crystal  symmetry  system  theory  remark  result  experiment
ZrTi5N4O6  Cm  ε_biax = +0.5% in the (001) plane  DFT (PBE)  -  reciprocal of the direction-averaged inverse hole effective mass 0.874 m_e; energy relative to the unstrained structure 0.557 meV/atom; half-trace of the in-plane stress tensor (compression negative) 1.802 GPa  -
wurtzite GaN  P6_3mc  (0001)-plane biaxial strain: +3%, cell clamped out of plane  GLLB-SC  -  reciprocal of the direction-averaged inverse hole effective mass 0.368 m_e  unstrained GaN (P63mc): hole mass 0.6 m_e (300 K)
Cd3Zn3SSe5  P3m1  -  RPBE  -  reciprocal of the direction-averaged inverse hole effective mass 0.316 m_e  -
Ge2ZrTiO6  Pmm2  -  mBJ  doubtful  reciprocal of the direction-averaged inverse hole effective mass 0.778 m_e  -
Ga2AsP  P21/m  -  DFT (PBE)  -  reciprocal of the direction-averaged inverse hole effective mass 0.129 m_e  -
ScAl3O6  Cm  -  TPSS  -  reciprocal of the direction-averaged inverse hole effective mass 3.731 m_e  -
BiSbSe3  R3m  -  r2SCAN+rVV10  -  reciprocal of the direction-averaged inverse hole effective mass 0.236 m_e  -
Hf3ZrSe8  C2/m  ε_biax = -1% in the (100) plane  r2SCAN+rVV10  -  reciprocal of the direction-averaged inverse hole effective mass 0.261 m_e  -